Calculated properties

At the SevenNet-0 (machine-learned potential) level, a Hf_Cd center in wurtz-stannite Ag2CdSiS4 (1 in 4) shows a ΔE_sub of -1.56 eV.

At the HSE06 level, a Zr_Ta center in Ta2Co (I4/mcm) (1 in 16) shows a ΔE_sub of 0.34 eV.

According to r²SCAN+SOC, Zr substituting for W in NbWMo2 (F-43m) (1 in 8) has a ΔE_sub of 0.46 eV.

At the r²SCAN+D3(BJ)-ATM+SOC level, a Ga_Mg center (site 1 of 2) in Mg2HfZrN4 (P2/m) (1 in 8) shows a ΔE_sub of 2.95 eV.

At the HSE06 level, a Se_As center in TaNb5AsP5 (P1) (1 in 4) shows a ΔE_sub of -0.13 eV.

According to r²SCAN+SOC, an As_P center (3-fold site) in Ba3Cu4P4 (P-3m1) (1 in 12) has a ΔE_sub of 0.01 eV.

At the PBEsol level, a Si_Ge center in Yb2SnGe2 (P4/mbm) (1 in 12) shows a ΔE_sub of 0.16 eV.

According to r²SCAN-L, a Cr_Nb center in CuAu-type NbIr (1 in 16) (remark: doubtful: it includes the strain energy of another functional's geometry) has a ΔE_sub of 0.72 eV.

At the GAM level, vanadium on the Ta site in TaMn2Ga (P4/mmm) (1 in 8) (remark: doubtful: it includes the strain energy of another functional's geometry) shows a ΔE_sub of -0.46 eV.

At the r²SCAN level, a Pb_In center in a sheet of ordered In0.5Ga0.5Te (1 in 9) shows a ΔE_sub of 1.21 eV.

According to r²SCAN+D3(BJ)-ATM, a Ru_Hg center in stannite-type Cu2HgSiTe4 (1 in 4) has a ΔE_sub of 1.72 eV.

According to MS0, Pt substituting for Ti in TiS (P63/mmc) (1 in 18) (remark: doubtful: it includes the strain energy of another functional's geometry) has a ΔE_sub of 3.51 eV.